r²SCAN gives Ba2NdAlO5 in P21 an incompressibility of 67 GPa.